Simulation summary

r²SCAN predicts that HfAuAl (P-6m2) has a heat of formation of -0.60 eV per atom.

r²SCAN gives Ca₂Ir₃Al₉ (C2/c) a heat of formation of -0.80 eV per atom.

r²SCAN predicts that Ca₃AuIn₃Si₂ (P6̄2m) has a heat of formation of -0.59 eV per atom.

r2SCAN+rVV10 gives MoAt3 (P63/mcm) a heat of formation of -0.13 eV per atom.

r²SCAN predicts that AgAu2Sn4 (R-3m) has a heat of formation of -0.04 eV per atom.

r2SCAN+rVV10 predicts that CdTe (P4₂/mnm) has a heat of formation of -0.46 eV per atom. In the lab, CdTe (zincblende, F-43m) shows a formation enthalpy of -0.5224 eV/atom (300 K).

r²SCAN predicts that Fe5Ga3Si2 (Cmcm) has a heat of formation of -0.13 eV per atom.

r2SCAN+rVV10 gives IrO(Se₂O₅)(SeO₃) (Cc) a heat of formation of -0.64 eV per atom.

r²SCAN predicts that Au2Si (Fm-3m) has a heat of formation of 0.05 eV per atom.

r²SCAN predicts that BaZnIn (P6̄m2) has a heat of formation of -0.40 eV per atom.

r2SCAN+U+rVV10 gives TlGeVCl₆ (P312) a heat of formation of -1.18 eV per atom.

r2SCAN+U predicts that Ba₂AlV₂F₁₁ (P3₂) has a heat of formation of -3.67 eV per atom.

r²SCAN gives LaIr₄Se₈ (R3̄m) a heat of formation of -0.66 eV per atom.

r²SCAN predicts that NiRh2Ir (I4/mmm) has a heat of formation of -0.01 eV per atom.

r²SCAN predicts that Na₂AcIrO₆ (P2₁/c) has a heat of formation of -1.74 eV per atom.

r²SCAN gives Ti₂PdC (R3m) a heat of formation of -0.74 eV per atom.